Calculated properties

r2SCAN+rVV10 predicts that Ag₂GaISe₂ in No. 119 has a total magnetic moment per atom of 0.0 Bohr magnetons per atom. DFT (PBE) predicts that B₂C₂LaNi₂ in No. 139 has a total magnetic moment per atom of 0.0 Bohr magnetons per atom. DFT (r2SCAN) gives ReTcTi in No. 123 a total magnetic moment per atom of 0.0 Bohr magnetons per atom. r2SCAN+rVV10 predicts that Ge₃Sn₂Y₃ in No. 63 has a total magnetic moment per atom of 0.0 Bohr magnetons per atom. r2SCAN+rVV10 gives Si₂Ta in No. 63 a total magnetic moment per atom of 0.0 Bohr magnetons per atom. DFT (r2SCAN) predicts that B₂SSc₂ in No. 187 has a total magnetic moment per atom of 0.0 Bohr magnetons per atom. DFT (r2SCAN) gives ZrZnGaAl in Pmmm a total magnetic moment per atom of 0.0 Bohr magnetons per atom. DFT (r2SCAN) predicts that Hf₂PSn in No. 194 has a total magnetic moment per atom of 0.0 Bohr magnetons per atom. r2SCAN+D4 gives GeScTe₃ in No. 148 a total magnetic moment per atom of 0.0 Bohr magnetons per atom. DFT (r2SCAN) predicts that Be₂CuNi in No. 225 has a total magnetic moment per atom of 0.0 Bohr magnetons per atom. DFT (r2SCAN) gives TaS2 in P63/mmc (remark: the magnetic order is undecided) a total magnetic moment per atom of 0.2 Bohr magnetons per atom. DFT (r2SCAN) predicts that In₂SbTe in No. 123 has a total magnetic moment per atom of 0.0 Bohr magnetons per atom. DFT (r2SCAN) predicts that SnNbO3Cl in Cc has a total magnetic moment per atom of 0.0 Bohr magnetons per atom. DFT (r2SCAN) predicts that Th3SiN in Cmcm has a total magnetic moment per atom of 0.0 Bohr magnetons per atom. DFT (r2SCAN) predicts that Hg₂Sn₂Sr in No. 139 has a total magnetic moment per atom of 0.0 Bohr magnetons per atom. DFT (r2SCAN) predicts that F₆PbTi in No. 216 has a total magnetic moment per atom of 0.0 Bohr magnetons per atom. DFT (r2SCAN) gives P₂ScZr in No. 123 a total magnetic moment per atom of 0.0 Bohr magnetons per atom. hybrid DFT (HSE06) predicts that CaO₃Zn₂ in No. 31 has a total magnetic moment per atom of 0.0 Bohr magnetons per atom. r2SCAN+rVV10 predicts that Ca₂I₃InS₂ in No. 12 has a total magnetic moment per atom of 0.0 Bohr magnetons per atom. r2SCAN+rVV10 gives CaSiBr in P-6m2 a total magnetic moment per atom of 0.0 Bohr magnetons per atom. r2SCAN+rVV10 predicts that LiMoP₂ in No. 166 has a total magnetic moment per atom of 0.0 Bohr magnetons per atom. DFT (r2SCAN) gives orthorhombic MnO₃Sm (remark: 4f moments left out) a total magnetic moment per atom of 0.0 Bohr magnetons per atom. DFT (r2SCAN) predicts that CuTe₃TiTl in No. 11 has a total magnetic moment per atom of 0.0 Bohr magnetons per atom. DFT (r2SCAN) gives F₅HfRb in No. 64 a total magnetic moment per atom of 0.0 Bohr magnetons per atom.